DFT results

Compound; Symmetry; Case; Functional; Theoretical minimum direct band gap [eV]; lab value
Au2RbPSe4; I222; under 1.5 GPa; r2SCAN meta-GGA; 1.081; -
BiPbCsI6; P312; -; DFT (PBEsol); 2.658; -
GaSb; R-3m; uniaxially strained by +2% along [0001]; HSE06 hybrid DFT; 0.466; unstrained GaSb (sphalerite, F-43m): band gap = 0.7 eV
Au2CS3; P21/m; -; HSE06+D3(BJ); 1.085; -
ZnLiRbO2; P3m1; keeping the KLiZnO2 lattice; DD-r2SCANH; 4.949; -
ordered GaAs0.5Sb0.5; P3m1; under 8 GPa; r2SCAN0; 1.188; GaAs0.5Sb0.5 (alloy, F-43m) at ambient pressure: band gap = 0.81 eV
Nb2Ba2O7; C2/m; under uniaxial strain of +3% in the [010] direction, other dimensions fixed; HSE06 hybrid DFT; 5.750; -
Te2Se; R3m; -; HSE06+D3(BJ); 0.956; -